wurtzite GaN (P63mc), In on Ga's site next to Li on Ga's site, charge 0, spin 1, about C1 symmetry, nucleus: Ga with 4 N at 1.92 to 1.95 Å, 1.95 Å from the atom with the most spin by r2SCAN on HSE06 geometries → ⁶⁹Ga quadrupole coupling constant 11.3 MHz, ∫(ρ↑ − ρ↓) dV over the atom's Voronoi cell -0.006 electrons
beta-gallium oxide (C2/m), O self-interstitial paired with Zr on the Ga site (O_i–Zr_Ga), charge 0, spin 1/2, on the Ga site with 6 O at a mean 2.00 Å, about C1 symmetry, nucleus: Ga with 5 O at 1.86 to 2.00 Å, 2.0 Å from the atom with the most spin by PBEsol on HSE06 geometries (remark: this charge is never the stable one) → ⁶⁹Ga quadrupole coupling constant 20.9 MHz, ∫(ρ↑ − ρ↓) dV over the atom's Voronoi cell -0.006 electrons